In the lab, unstrained GaN (zinc blende, F-43m) shows an electronic permittivity of 5.35 (single crystal, 300 K). In the lab, unstrained GaN (zincblende, F-43m) shows a refractive index of 2.3 (at 1550 nm). With GGA-PBEsol, we obtain for zinc-blende GaN (ε = -2.4% along [110], all other strain components zero) a lowest optical phonon at the zone centre (negative if imaginary) of 550.3 cm⁻¹, a mean electronic relative permittivity of 5.840 and a long-wavelength refractive index (mean over directions) of 2.417.
Calculations on AlZnCoRh (F$\bar{4}$3m) with vdW-DF3-opt1 yield a lowest optical phonon at the zone centre (negative if imaginary) of 206.5 cm⁻¹.
With DFT-LDA, we obtain for half-Heusler CuMgSb (+3% biaxial strain in (001), no Poisson relaxation) a lowest optical phonon at the zone centre (negative if imaginary) of 153.6 cm⁻¹.
Calculations on Cu$_{8}$Au (I4/mmm) with GGA-PBEsol yield a lowest optical phonon at the zone centre (negative if imaginary) of 109.1 cm⁻¹.
Calculations on GaCuSTe (Cc) with GGA-PBEsol yield a lowest optical phonon at the zone centre (negative if imaginary) of 67.49 cm⁻¹.
Calculations on Al$_{3}$AuTi$_{4}$ (P4/mmm) with SevenNet-l3i5 (machine-learned potential) yield a lowest optical phonon at the zone centre (negative if imaginary) of 63.34 cm⁻¹.
Calculations on In$_{4}$AgI$_{5}$ (R$\bar{3}$m) with PET-OMat-S (machine-learned potential) yield a lowest optical phonon at the zone centre (negative if imaginary) of 17.38 cm⁻¹.
Calculations on ordered Ba$_{1.5}$Ca$_{0.5}$GeO$_{4}$ (P$\bar{3}$m1) with GGA-PBEsol yield a lowest optical phonon at the zone centre (negative if imaginary) of -66.36 cm⁻¹.
With PET-MAD-S 1.6 (machine-learned potential), we obtain for InNbCN (P-6m2) a lowest optical phonon at the zone centre (negative if imaginary) of 84.14 cm⁻¹.
Calculations on GaMn$_{2}$Ti (P4/mmm) with MACE-MPA-0 (machine-learned potential) yield a lowest optical phonon at the zone centre (negative if imaginary) of 154.8 cm⁻¹.
Calculations on Hf$_{2}$Sc$_{3}$N$_{4}$ (R$\bar{3}$m) with GGA-PBEsol yield a lowest optical phonon at the zone centre (negative if imaginary) of 68.18 cm⁻¹.
Calculations on Al$_{2}$Cd$_{3}$P$_{4}$ (C2/c) with PET-OMat-S (machine-learned potential) yield a lowest optical phonon at the zone centre (negative if imaginary) of 43.90 cm⁻¹.
Calculations on MgNbCu2 (Fm-3m) with PET-OMat-S (machine-learned potential) yield a lowest optical phonon at the zone centre (negative if imaginary) of 132.2 cm⁻¹.
Calculations on Al$_{6}$CuNiPt$_{2}$ (Amm2) with EAM (force field) yield a lowest optical phonon at the zone centre (negative if imaginary) of -62.41 cm⁻¹.
With HISS, we obtain for Ir2NiSn (P4/mmm) a lowest optical phonon at the zone centre (negative if imaginary) of 112.8 cm⁻¹.
With SevenNet-l3i5 (machine-learned potential), we obtain for Pd$_{2}$Pt$_{2}$Co (I4/mmm) a lowest optical phonon at the zone centre (negative if imaginary) of 71.04 cm⁻¹.
With GGA-PBEsol, we obtain for TaCrMo$_{2}$N$_{4}$ (P$\bar{3}$m1) a lowest optical phonon at the zone centre (negative if imaginary) of 121.7 cm⁻¹.
Calculations on IrU$_{2}$C$_{2}$ (I4/mmm) with MACE-MPA-0 (machine-learned potential) yield a lowest optical phonon at the zone centre (negative if imaginary) of 83.10 cm⁻¹.
With GGA-PBEsol, we obtain for YWF6 (Fm-3m) (remark: doubtful: two programs disagree under PBEsol) a lowest optical phonon at the zone centre (negative if imaginary) of 56.95 cm⁻¹.
Calculations on Zn$_{2}$Cu$_{9}$Ge (P4/mmm) with GGA-PBEsol yield a lowest optical phonon at the zone centre (negative if imaginary) of 89.84 cm⁻¹.
With PET-OMat-S (machine-learned potential), we obtain for GaPt$_{4}$Fe$_{3}$ (Pmmm) a lowest optical phonon at the zone centre (negative if imaginary) of 58.91 cm⁻¹.
With r2SCAN+D3(BJ), we obtain for C$_{8}$H$_{8}$BrNO$_{2}$ (P2$_{1}$) (P = 4 GPa) a lowest optical phonon at the zone centre (negative if imaginary) of 43.84 cm⁻¹.
Calculations on Al$_{2}$Rh$_{4}$FeHg (P4/mmm) with MACE-MPA-0 (machine-learned potential) yield a lowest optical phonon at the zone centre (negative if imaginary) of 97.29 cm⁻¹.
Calculations on Au$_{2}$SrSe$_{2}$ (C2/c) with GGA-PBEsol yield a lowest optical phonon at the zone centre (negative if imaginary) of -29.59 cm⁻¹.